DFT results

Q: What does r2SCAN on r2SCAN+rVV10 geometries give for a polar o-phase (Pca21) ZrO2 (100) film with 6 layers of metal ions and vacuum on both sides (polar axis c, 1×2 cell, bare, doped with 1 N for O and 1 F for O per 51 Å² cell, dopants in the middle layers) (remark: not checked against measurements; the doped film is only metastable)?
A: The E_sol(N), HF and NH3 consumed, H2O released is 1.901 eV per N and the absolute change in vacuum-level offset upon doping is 0.14 eV.